{"compound": "Al2Ti", "space_group": "Cmmm", "system": "randomly placed Al vacancies, 6.2 per 100 lattice sites, or 9% of the Al sites, atoms at rest, averaged over directions", "method": "LDA + Kubo-Greenwood on PBEsol geometries", "remark": "not checked against measurements", "residual resistivity [μΩ cm]": 96.4, "residual resistivity per defect concentration [μΩ cm per % of sites]": 15}
{"compound": "NbSi2", "space_group": "P6222", "system": "randomly distributed substitutional Si on Nb sites, 17% of Nb sites, equivalent to 5.8 per 100 total lattice sites, no thermal vibrations, isotropic average", "method": "LDA + Kubo-Greenwood on PBEsol geometries", "remark": "not checked against measurements; many defects may have changed form on relaxing", "residual resistivity [μΩ cm]": 188, "residual resistivity per defect concentration [μΩ cm per % of sites]": 32}
{"compound": "Co", "space_group": "P63/mmc", "system": "randomly distributed substitutional Si on Co sites, concentration of 6.2 per 100 lattice sites, magnetic moments initialized parallel, no lattice vibrations, isotropic average, spin-up and spin-down channels conducting in parallel", "method": "LDA + Kubo-Greenwood on PBEsol geometries", "remark": "not checked against measurements; the extrapolation to zero broadening is over 20% unsure; spin mixing could raise it", "residual resistivity [μΩ cm]": 23.2, "residual resistivity per defect concentration [μΩ cm per % of sites]": 3.7}
{"compound": "TiSi", "space_group": "Pnma", "system": "random vacancies on the Ti sublattice, 6% of Ti sites, equivalent to 3.1 per 100 total lattice sites, no thermal vibrations, isotropic average", "method": "r2SCAN + Kubo-Greenwood on PBEsol geometries", "remark": "not checked against measurements; may be somewhat high, as the method gives the perfect crystal a resistivity too; the host has few or slow carriers, so it may be off severalfold", "residual resistivity [μΩ cm]": 149, "residual resistivity per defect concentration [μΩ cm per % of sites]": 48}